optB88-vdW//rev-vdW-DF2 predicts that AlH(CH3)2 adsorbed on Al-terminated RuAl(100) precovered with 1.9 dmbd per nm² (1.61 nm² cell, dmbd: 2,3-dimethylbutadiene) (remark: the same calculation in rev-vdW-DF2 missed its lab check on clean surfaces; the clean surface's cell may differ in width) has a coverage-induced change in adsorption energy from the clean surface (positive if weaker) of 0.18 eV. r2SCAN gives the point defect $\mathrm{V_{O}}$ in theta-aluminium oxide (on the O site with 3 Al neighbours at a mean 1.83 Å, net spin 1 μB at charge +1 and 0 μB at charge 0, in a metastable form at charge 0) (remark: one charge is never the lowest (negative U); such values missed their lab check) a Franck–Condon shift d$_{FC}$ in charge state +1, from the geometry of charge state 0 of 1.57 eV, a Huang–Rhys factor on the q = +1 potential energy surface, starting from the q = 0 structure of 29, an effective vibrational energy ħΩ of the charge +1 state along the +1/0 configuration coordinate of 47 meV, a Franck–Condon shift d$_{FC}$ in charge state 0, from the geometry of charge state +1 of 1.51 eV, a Huang–Rhys factor on the q = 0 potential energy surface, starting from the q = +1 structure of 27 and an effective vibrational energy ħΩ of the charge 0 state along the +1/0 configuration coordinate of 48 meV. r2SCAN gives a Zn atom (neighbours O at 2.00, 2.00, 2.19 and 2.28 Å; H at 1.59 Å; nearest metal Zn at 2.96 Å; 1.59 Å from the defect) at interstitial H (charge -1; as H on metal; nearest metals Zn at 1.6 Å, Ga at 1.7 Å, Zn at 3.0 Å, Ga at 3.2 Å and In at 3.3 Å) in melt-quenched amorphous InGaZnO$_4$ (quench rate 3 K/ps) (remark: such values missed their lab check; a learned potential made the glass; usually not the lowest form at this charge) an electric quadrupole interaction constant C_Q(⁶⁷Zn) of 31.3 MHz and an asymmetry η$_Q$ of the quadrupole coupling tensor of 0.82. RPBE//rev-vdW-DF2 gives the reaction Ru(cod)(CO)3* → Ru(cod)(CO)2* + CO* on Ru(0001) precovered with 7.5 NH per nm² (1.59 nm² cell, cod: 1,5-cyclooctadiene) (remark: it may split as it lands; the layer has a lower arrangement that the search missed; the reactant is unbound in this method, so this means little) a barrier height from the adsorbed reactant to the transition state of 0.01 eV. r²SCAN+rVV10 predicts that the reaction Si-O + HBr → Si-Br + H-O of one molecule with one Si-O bond in amorphous SiOCN with 11% H (modelled as Si40O40N18C10H14) (at one 1.63 Å bond picked for a low transition state, with the attacked Si bonded to 4 O, and the leaving O to 2 Si at an angle of 156° to the bond, with the molecule beside it, before it reacts) (remark: the glass is a bond-switching model) has a Si–O distance for the scissile bond (attacked to departing atom) of 1.62 Å, a Si–Br distance (attacked atom to the molecule's Br) of 4.27 Å, a Br(molecule)–H(transferred) distance of 1.44 Å and an O(leaving)–H(transferred) distance of 3.67 Å. PBEsol gives tetragonal (P42/nmc) ZrO$_2$ with N on 3.12% and Cl on 3.12% of the anion sites (stress-free, Zr32O60N2Cl2 cell) (remark: the same calculation in r2SCAN+rVV10 missed its lab check; the tetragonal cell is distorted, and is tetragonal only on average) a ΔE vs. Pca2_1 of 26.2 meV per formula unit. r²SCAN molecular dynamics gives a lattice N atom given an initial recoil energy in boron nitride (hexagonal BN structure, bonded to 3 B, 192-atom cell at 0 K, at r2SCAN+rVV10's lattice, kicked about 3° off [10-10], 57° from pointing at a bonded neighbour, on a line that passes 0.1 Å from the B atom 2.9 Å ahead) a largest single-atom E$_{kin}$ excluding the struck atom, following a recoil of 32.6 eV of 2.5 eV and a largest single-atom E$_{kin}$ excluding the struck atom, following a recoil of 35.7 eV of 3.5 eV. r²SCAN+rVV10 gives the reaction O-H* + MoO2Cl2 → O-MoO2Cl* + HCl (first ligand exchange) on hydroxylated monoclinic HfO$_2$(-111), with 2.3 terminal OH, 2.3 bridging OH and 2.3 H$_2$O per nm² (1.31 nm² cell) (remark: other bonds change too; the saddle covers only part of the step) a ZPVE correction to ΔE‡ referenced to the adsorbed reactants of -0.05 eV and a ΔZPE (separated reactants → transition state) of -0.01 eV. transition-state theory on HSE06-D3(BJ)//r²SCAN+rVV10 predicts that the reaction S-H* + InMe3 → S-InMe2* + CH4 (first ligand exchange) on zinc-blende ZnS(110), with one H2S for each top Zn, a third of them split into SH and H (1.22 nm² cell) (remark: r2SCAN+rVV10 missed its lab check on barriers) has a base-10 logarithm of the rate constant (s⁻¹) at 100 °C, with the adsorbed state as the initial state of 9.7, a base-10 logarithm of the rate constant (s⁻¹) at 200 °C, with the adsorbed state as the initial state of 10.3, a base-10 logarithm of the rate constant (s⁻¹) at 300 °C, with the adsorbed state as the initial state of 10.8 and a base-10 logarithm of the rate constant (s⁻¹) at 400 °C, with the adsorbed state as the initial state of 11.1. r2SCAN gives the point defect $\mathrm{Ag_{Ga}}$ in zinc blende gallium(III) arsenide in #216 (net spin 2 μB at charge 0 and 1 μB at charge -1) (remark: such values missed their lab check) a Franck–Condon shift d$_{FC}$ in charge state 0, from the geometry of charge state -1 of 0.06 eV, a Huang–Rhys factor on the q = 0 potential energy surface, starting from the q = -1 structure of 4.5, an effective vibrational energy ħΩ of the charge 0 state along the 0/-1 configuration coordinate of 12 meV, a Franck–Condon shift d$_{FC}$ in charge state -1, from the geometry of charge state 0 of 0.07 eV, a Huang–Rhys factor on the q = -1 potential energy surface, starting from the q = 0 structure of 4.8 and an effective vibrational energy ħΩ of the charge -1 state along the 0/-1 configuration coordinate of 13 meV. r²SCAN+rVV10 gives a Ga dangling bond (backed by three N) near the interface of SiO2 on the polar faces of GaN (0.7 Å into the GaN from interface 1, the Ga face, (0001), of GaN against SiO2, total charge 0, reaction: among the atoms of Ga• + H2S, a step that breaks Ga-O, Ga-O and S-H and forms Ga-H and Ga-S) (remark: one path at one site in one model; a more direct path may be much lower; the top is that of the reactants' approach, before the bond breaks; not checked against measurements) a transition-state energy relative to the isolated neutral dangling bond and gas-phase H$_2$S of 0.80 eV. DD-PBE0 on HSE06 geometries gives a $\mathrm{N_{O}}$-$\mathrm{Na_{Mg}}$ pair in B1 magnesia (charge 0, spin 1, about C2v symmetry, nucleus: Mg with 5 O at 1.99 to 2.09 Å and 1 N at 2.19 Å, 2.19 Å from the atom with the most spin) an e²qQ/h for ²⁵Mg of 3.18 MHz and an integrated spin magnetization in the atom's Voronoi volume of 0.027 electrons. DD-r²SCAN gives the point defect $\mathrm{Os_{In}}$ in zinc blende indium(III) phosphide in #216 (net spin 0 μB at charge +1 and 1 μB at charge 0) (remark: such values missed their lab check) an emission linewidth at 0 K for electron capture by the +1 charge state of 0.13 eV and a luminescence band width at 0 K for capture of a hole by the defect with charge 0 of 0.13 eV. HSE06 predicts that S on N's site next to Si on Al's site in wurtzite AlN in P63mc (charge +1, spin 1/2, about Cs symmetry, nucleus: Al with 4 N at 1.88 to 1.91 Å, 3.17 Å from the atom with the most spin, mean of 2 alike) (remark: the isotropic part lacks core polarization) has a smallest-magnitude principal value of the ²⁷Al hyperfine tensor of 17.4 MHz, an intermediate-magnitude principal component of A(²⁷Al) of 17.9 MHz and a largest-magnitude principal component of A(²⁷Al) of 21.8 MHz. LAK on r²SCAN geometries predicts that an O atom (bonded to 4 In at 2.21 to 2.30 Å) in amorphous InZnO_x (In/Zn = 1/1) (defect-free, quenched sample 5) (remark: such values missed their lab check; a learned potential made the glass) has an oxygen-17 quadrupolar coupling C_Q of -1.87 MHz. HSE06 ΔSCF on r²SCAN+rVV10 geometries gives an O atom (in C2H7NOSb; bonded to H and Sb; accepting an H bond from O) of the adsorbed product of the step O-Sb(NMe2)2* + H2O → O-Sb(NMe2)(OH)* + HNMe2 (earlier: Sb(NMe2)3 binds at O-H and loses NMe2 as HNMe2) on hydroxylated α-cristobalite SiO$_2$(101) (single silanols, 4.9 OH/nm²) (coverage 0.61 per nm²) (remark: not checked against measurements; the product may have lower forms; less sure, as electrons probably drifted into a level that the hole pulls down) an oxygen 1s core-electron binding energy shift (ΔCEBE) from O bonded to 2 H in gaseous H$_2$O of -1.78 eV. HSE06 gives O vacancy with added N near the amorphous La$_2$O$_3$/amorphous SiO$_2$ interface (0.5 Å into the amorphous La2O3 from interface 1) (remark: one site in one model; includes a wider rearrangement of the stack; this method missed its lab check) an E$_t$ − E$_v$ (+2/+1), a-La$_2$O$_3$ of 1.74 eV. HSE06 predicts that a V_O + NH complex near the a-HfO$_2$/a-SiO$_2$ interface (0.3 Å into the amorphous HfO2 from interface 1) (remark: one site in one model; this method missed its lab check) has an A$_{iso}$(177Hf) of the atom with the highest spin population, q = -1 of 21.8 MHz. RPBE predicts that P segregated to the coincidence interface between W(001) and TiN(001) (one solute atom per 0.80 nm², matched at 8:9 surface cells, rotated by 45°, TiN strained by -0.2% and -0.2%) (remark: the same calculation in r2SCAN missed its lab check; an idealized interface, with no sites tried inside the TiN) has a ΔW$_{sep}$ per solute atom (Rice-Wang), solute on the W fracture surface, negative for embrittlement of -1.63 eV. r²SCAN+rVV10 gives the reaction Zr-O + NH3 → Zr-NH2 + H-O of one molecule with one Zr-O bond in vitreous ZrSiO$_4$ (at one 2.19 Å bond picked as typical, with the attacked Zr bonded to 7 O, and the leaving O to 1 Si and 2 Zr at angles of 102° and 105° to the bond) (remark: a learned potential made the glass; leaves out any barrier to the bond's final parting) a calculated E$_g$ (Γ point, TS) of 4.03 eV. HSE06 on r²SCAN geometries predicts that an In atom (bonded to 6 O; 3.52 Å from the defect) at interstitial H (charge -1; as H on metal; nearest metals Zn at 1.6 Å, In at 1.9 Å, Zn at 2.7 Å, Zn at 3.0 Å and Zn at 3.1 Å) in amorphous InZnO_x (In/Zn = 1/3) (remark: such values missed their lab check, which had only other elements; a learned potential made the glass; usually not the lowest form at this charge; the sign means little, as η is near 1) has a quadrupole coupling constant C_Q of ¹¹⁵In of -358 MHz. HSE06 on r²SCAN geometries gives an O atom (bonded to 2 In and 2 Zn; 3.87 Å from the defect) at interstitial H (charge +1; as a hydroxyl; nearest metals In at 2.6 Å, In at 2.7 Å, In at 2.8 Å, In at 2.9 Å and Ga at 3.1 Å) in amorphous oxide with a metal composition of In:Ga:Zn = 4:2:3 (remark: such values missed their lab check; a learned potential made the glass) an oxygen-17 quadrupolar coupling C_Q of 2.58 MHz. rev-vdW-DF2//r²SCAN+rVV10 predicts that InMe3 adsorbed on bare tetragonal SrTiO3(001), SrO-ended (coverage 0.83 per nm², intact) (remark: not checked against measurements; the real surface's reconstruction is left out) has an energy of adsorption, negative when adsorption is favorable of -1.83 eV. HSE06 gives an N atom (bonded to 3 Ga at 1.87 to 1.98 Å and 1 Al at 1.94 Å; 3.3 Å from the defect's centre; 4.2 Å into the Al0.25Ga0.75N from the interface at the N face (000-1) of GaN) at an N vacancy (charge +3; 4.1 Å into the Al0.25Ga0.75N from the interface at the N face (000-1) of GaN) in a stack of coherently strained Al$_{0.25}$Ga$_{0.75}$N on GaN(0001) (remark: one small model of the interface; the alloy is an ordered stand-in) a ground-state IAO charge of N of -0.89 e.